First-principles data

The reaction Si-O + H2O → Si-OH + H-O of one molecule with one Si-O bond in densified a-SiO<sub>2</sub> (at one 1.62 Å bond picked for a low transition state, with the attacked Si bonded to 4 O, and the leaving O to 2 Si at an angle of 138° to the bond) was studied in r2SCAN on r2SCAN+rVV10 geometries (remark: barely checked against measurements; the glass is a bond-switching model; probably about 0.2 eV too low, to judge by coupled cluster on molecules), where its transition-state energy (relative to the free gas and the empty glass) equals 0.48 eV and its activation barrier (from the molecule's lowest state beside the bond) equals 0.76 eV.
Within scalar-relativistic Hartree-Fock, a two-atom system of uncharged Ti and As in free space (lowest electronic state found, spin-unrestricted) (remark: unlike r2SCAN's) is found to have a net number of unpaired spins (1.8 Å apart) of 3.
A Zn atom (neighbours O at 1.92, 1.96, 1.96 and 2.03 Å; nearest metal In at 2.91 Å) in low-density amorphous InGaZnO<sub>4</sub> (5.53 g/cm³) (defect-free, quenched sample 2) was studied in DFT (r2SCAN) (remark: not checked against measurements; a learned potential made the glass), where its initial-state Zn 1s binding-energy shift (relative to its element's mean in the defect-free film) equals 0.04 eV.
Within DFT (r2SCAN), an O atom (bonded to 3 In and 1 Zn; 3.23 Å from the defect) at interstitial H (charge +1; as a hydroxyl; nearest metals Zn at 2.5 Å, Zn at 2.6 Å, In at 2.8 Å, Zn at 2.9 Å and Zn at 3.0 Å) in a-InGaZnO (In:Ga:Zn = 2:1:2) (remark: such values missed their lab check; a learned potential made the glass) is found to have a quadrupole coupling C_Q of ¹⁷O of -0.89 MHz and a field-gradient asymmetry η of 0.87.
Within scalar-relativistic r2SCAN, an isolated pair of neutral Mo and La atoms (lowest electronic state found) is found to have a highest occupied orbital energy (0.35 Å apart) of -1.40 eV, a highest occupied orbital energy (0.4 Å apart) of -3.41 eV, a highest occupied orbital energy (0.45 Å apart) of -3.94 eV, a highest occupied orbital energy (0.5 Å apart) of -5.22 eV, a highest occupied orbital energy (0.6 Å apart) of -4.71 eV and a highest occupied orbital energy (0.7 Å apart) of -3.13 eV.
hydrogen interstitial (H_i) in amorphous In-Ga oxide with In:Ga = 1:5 (mean over 8 sites with 1 Ga around the site) was studied in hybrid DFT (HSE06) (remark: a learned potential made the glass; not checked against measurements; a larger cell would probably lower r2SCAN's barrier at some sites), where its lowest single-hop barrier (charge -1, from H on metal to a hydroxyl) equals 1.43 eV.
An O atom (neighbours Ga at 1.89 Å (which has 4 O), Ga at 2.08 Å (5 O), Zn at 2.09 Å (4 O), Zn at 2.12 Å (5 O)) in a-InGaZnO (In:Ga:Zn = 1:3:2) (defect-free, quenched sample 3, 1 eV broadening, energy scale calibrated to ZnO's measured peak) was studied in r2SCAN with a full core hole (remark: such values missed their lab check; a learned potential made the glass), where its onset of the O K-edge absorption (where the cross-section reaches 0.25 Mb) equals 532.39 eV, its centroid of the O K-edge absorption (over 528 to 548 eV) equals 538.38 eV, its peak energy of the O K-edge absorption (1st of 3 peaks) equals 534.9 eV, its peak energy of the O K-edge absorption (2nd of 3 peaks) equals 536.4 eV and its peak energy of the O K-edge absorption (3rd of 3 peaks) equals 541.9 eV.
Within DD-r2SCAN, the point defect Va<sub>Hf</sub> in zircon-type HfSiO<sub>4</sub> (net spin 0 μB at charge 0 and 1 μB at charge -1) (remark: a lower electronic state was found; one charge is never the lowest (negative U); the carrier changes its orbital on the way; one vibration describes it poorly; such barriers missed their lab check, and real ones can be far lower) is found to have a Marcus capture barrier (electron capture at charge 0) of 0.24 eV, a classical capture barrier from the configuration-coordinate curves (hole capture at charge -1) of 0.38 eV and a Marcus capture barrier (hole capture at charge -1) of 0.19 eV.
Within PBEsol at r2SCAN's lattice, the point defect Al<sub>Si</sub> in Si (charge -1, Td symmetry) is found to have a mean distance from Al to 4 Si neighbours (for the defect's Al, 64-site cell, one k-point) of 2.411 Å.
Within RPBE ΔSCF on r2SCAN+rVV10 geometries, a Si atom (in HISi; bonded to H and I, and to O and Ir of the surface) of reacted SiH2I2 (split into HISi (on Ir and O), OH (with O from the slab, with no bond to the surface) and I (on Ir)) on Ir(111) with a quarter monolayer of O adsorbed at fcc hollows in a (2×2) pattern (coverage 0.98 per nm²) (remark: not checked against measurements; other products may be lower) is found to have a core-level Si 2p3/2 binding-energy shift (relative to Si bonded to 2 H and 2 I in gaseous SiH2I2, after adding the adsorbate-free surface's work function) of -2.01 eV.
Within ωB97M-V/SMD//B3LYP-D4, Si–O bond cleavage in Si(OH)<sub>2</sub>F-OSi(OH)<sub>3</sub> (a cluster model of SiO<sub>2</sub>) by aqueous F⁻ in the presence of NH<sub>4</sub>⁺ (3 further explicit waters, etchant at 1 mol/L, its parts already together, associative path) (remark: this method missed its lab check) is found to have an electronic energy of the reactant complex relative to the separated reactants of -88.6 kJ/mol, an electronic energy of the first transition state relative to the separated reactants (Si-F forms) of -68.3 kJ/mol, an electronic energy of the intermediate relative to the separated reactants (adduct) of -96.2 kJ/mol, an electronic energy of the second transition state relative to the separated reactants (Si-O breaks) of -27.9 kJ/mol and an electronic energy of the product complex relative to the separated reactants of -57.7 kJ/mol.
The point defect B<sub>Si</sub> in β-Si<sub>3</sub>N<sub>4</sub> (net spin 1 μB at charge 0 and 0 μB at charge -1) was studied in HISS (remark: such values missed their lab check), where its relaxation energy (charge 0, from the geometry of charge -1) equals 0.98 eV, its Huang Rhys factor (charge 0, from the geometry of charge -1) equals 15, its effective phonon energy (charge 0, along the 0/-1 configuration coordinate) equals 60 meV, its relaxation energy (charge -1, from the geometry of charge 0) equals 1.18 eV, its Huang Rhys factor (charge -1, from the geometry of charge 0) equals 15 and its effective phonon energy (charge -1, along the 0/-1 configuration coordinate) equals 73 meV.
SiH4 adsorbed on bare CoSi2(111), ending in a Si-Co-Si trilayer (coverage 0.91 per nm², intact) was studied in r2SCAN+rVV10 (remark: at best metastable, as a reacted form is lower in r2SCAN+rVV10), where its shortest nonbonded distance from adsorbate Si to surface Co equals 4.15 Å and its largest change in Si-H bond length on adsorption equals 0.003 Å.
the Ca⁺ + Br⁻ ion-pair channel in gas-phase electron–CaBr collisions was studied in ωB97M-V//ωB97X-D3(BJ) (remark: not checked against measurements), where its thermochemical threshold energy at 0 K equals 6.28 eV.
Within transition-state theory with Eckart tunneling on ωB97M-V//ωB97X-D3(BJ), gas-phase ligand exchange between MoO<sub>2</sub>I<sub>2</sub> and Si<sub>2</sub>H<sub>6</sub> to form MoH(O)<sub>2</sub>I and SiH<sub>3</sub>SiH<sub>2</sub>I (remark: not checked against measurements) is found to have a log10 of the rate constant in cm³ molecule⁻¹ s⁻¹ (100 °C, high-pressure limit) of -30.3, a log10 of the rate constant in cm³ molecule⁻¹ s⁻¹ (200 °C, high-pressure limit) of -27.0, a log10 of the rate constant in cm³ molecule⁻¹ s⁻¹ (300 °C, high-pressure limit) of -24.8 and a log10 of the rate constant in cm³ molecule⁻¹ s⁻¹ (400 °C, high-pressure limit) of -23.3.
the reaction Al(CH3)2* + WOF4* → Al(CH3)2F* + WOF3* on W(110) was studied in optB88-vdW//rev-vdW-DF2 (remark: this method puts whole depositions too far uphill; a bond is so stretched that an adsorbate may be little more than its pieces), where its reaction energy (each species adsorbed separately) equals -1.22 eV.